First-principles data

ordered FeGa0.25Al0.75 [Pmmm, no. 47], Co-on-Fe substitution (next to 8 Al), on 1 of 16 sublattice sites by SOGGA => mean density of states in a window of roughly ±0.4 eV centred on E_F 1.048 states/eV per atom, spin polarisation in the vicinity of the Fermi level -56.40 %, M_tot per cell 10.24 Bohr magnetons, largest atomic spin magnetic moment 1.007 Bohr magnetons
ordered Ba0.5Sr0.5Zn [R3m, no. 160], neutral Zn vacancy (site 1 of 2), 28-atom supercell by HSE12s => mean density of states in a window of roughly ±0.4 eV centred on E_F 0.885 states/eV per atom
Mo2TiWSe8 [Imm2, no. 44], neutral Mo-on-Se antisite (site 4 of 4), 24-atom supercell by GFN1-xTB (tight binding) => mean density of states in a window of roughly ±0.4 eV centred on E_F 0.317 states/eV per atom
Al2CuNi3 [P4/mmm, no. 123], neutral Ni-on-Cu antisite, 24-atom supercell by BLYP (remark: doubtful: the average over energy may be far from the value at the Fermi level itself, and can even change the other way) => mean density of states in a window of roughly ±0.4 eV centred on E_F 0.551 states/eV per atom
Co3AgCu2 [Cm], Rh substituting for Co (next to 4 Ag, 5 Co and 3 Cu), 1 in 18 by PBEsol => mean density of states in a window of roughly ±0.4 eV centred on E_F 0.967 states/eV per atom, spin polarisation in the vicinity of the Fermi level -64.21 %, M_tot per cell 27.87 Bohr magnetons, largest atomic spin magnetic moment 1.697 Bohr magnetons
GaPt9Hf2 [P4/mmm, no. 123], neutral Ga-on-Pt antisite (site 3 of 4), 24-atom supercell by PBEsol => mean density of states in a window of roughly ±0.4 eV centred on E_F 0.315 states/eV per atom
Fe5CoPtNi5 [Cm] by r2SCAN => mean density of states in a window of roughly ±0.4 eV centred on E_F 0.670 states/eV per atom, spin polarisation in the vicinity of the Fermi level -61.35 %, largest atomic spin magnetic moment 3.005 Bohr magnetons
AgPt12Mg3 [P4/mmm, no. 123], neutral N interstitial, 32-atom supercell by r2SCAN+SOC => mean density of states in a window of roughly ±0.4 eV centred on E_F 0.689 states/eV per atom
BiPt9Sc2 [P4/mmm, no. 123] by HSE06 => mean density of states in a window of roughly ±0.4 eV centred on E_F 0.384 states/eV per atom
Ag5In [P-62m] by BLYP => mean density of states in a window of roughly ±0.4 eV centred on E_F 0.275 states/eV per atom
Ag3Te2 [P2, no. 3], Au-on-Ag substitution (10-fold site), on 1 of 18 sublattice sites by r2SCAN+rVV10 => mean density of states in a window of roughly ±0.4 eV centred on E_F 0.468 states/eV per atom
In2Pd4Mg3 [P-3m1, no. 164], neutral Pd-on-In antisite, 36-atom supercell by BLYP => mean density of states in a window of roughly ±0.4 eV centred on E_F 0.356 states/eV per atom
GaRh2BaAs [I4mm, no. 107] by r2SCAN+SOC => mean density of states in a window of roughly ±0.4 eV centred on E_F 0.317 states/eV per atom
Pd20Te7 [R-3, no. 148], I-on-Te substitution (12-fold site), on 1 of 14 sublattice sites by r2SCAN => mean density of states in a window of roughly ±0.4 eV centred on E_F 0.443 states/eV per atom
Au2Ba8P [C2/m, no. 12] by r2SCAN => mean density of states in a window of roughly ±0.4 eV centred on E_F 1.074 states/eV per atom
Pd6Pt2V [Fmmm, no. 69], Cu-on-Pt substitution, on 1 of 6 sublattice sites by r2SCAN+SOC => mean density of states in a window of roughly ±0.4 eV centred on E_F 0.922 states/eV per atom
BiIn5Mg2 [Pbam, no. 55] by BEEF-vdW => mean density of states in a window of roughly ±0.4 eV centred on E_F 0.449 states/eV per atom
LaAg3Zn2 [P6/mmm], neutral La-on-Ag antisite, 36-atom cell by HSE06 => mean density of states in a window of roughly ±0.4 eV centred on E_F 0.433 states/eV per atom
RhAu2Bi4 [C2/m], neutral Rh vacancy, 28-atom cell by HSEsol => mean density of states in a window of roughly ±0.4 eV centred on E_F 0.396 states/eV per atom
Sn2ZrHf2Se10 [P-1, no. 2] by rVV10 => mean density of states in a window of roughly ±0.4 eV centred on E_F 0.311 states/eV per atom
Sn4CuAg3La2 [P-4m2, no. 115], neutral Sn-on-Ag antisite (4-fold site), 30-atom supercell by r2SCAN => mean density of states in a window of roughly ±0.4 eV centred on E_F 0.319 states/eV per atom
Mo3NbSe4Te4 [P3m1, no. 156], vanadium-on-Mo substitution (next to 6 Se), on 1 of 9 sublattice sites by vdW-DF-cx => mean density of states in a window of roughly ±0.4 eV centred on E_F 0.442 states/eV per atom
AuCaBa2 [P4mm, no. 99] by rMS-RPBEl => mean density of states in a window of roughly ±0.4 eV centred on E_F 1.006 states/eV per atom
HfRhSn [P-62c], neutral O interstitial, 36-atom cell by HISS => mean density of states in a window of roughly ±0.4 eV centred on E_F 0.187 states/eV per atom